compound & symmetry & case & method & remark & result \\
\hline
PbInAlF$_6$ & P312 & - & PBEsol & without LO-TO splitting & highest phonon wavenumber at q = 0 (without LO–TO splitting) 541 cm^-1 \\
Rb$_2$Cd$_2$PBi & P4mm & - & PBEsol & - & frequency of the lowest Γ-point optical mode (negative values denote imaginary frequencies) 43.24 cm^-1 \\
BaP$_2$HfO$_6$ & R$\bar{3}$m & lattice fixed to that of BaB$_2$HfO$_6$ & HSE06 & doubtful: a control may not isolate what it is meant to, or may not be quite as described & theoretical energy band gap 4.60 eV \\
InB$_6$N$_4$Sb$_3$ & Imm2 & - & LDA & doubtful: it includes the strain energy of another functional's geometry & formation enthalpy 0.26 eV atom⁻¹ \\